Calculations on Hf3PdCu2Zn3 in P-62m with optB88-vdW (remark: doubtful: it includes the strain energy of another functional's geometry) yield a formation enthalpy of -0.3 eV atom⁻¹. With vdW-DF-cx, we obtain for RbYIn2Br6 in R3, rhombohedral (remark: doubtful: it includes the strain energy of another functional's geometry) a formation enthalpy of -1.7 eV atom⁻¹.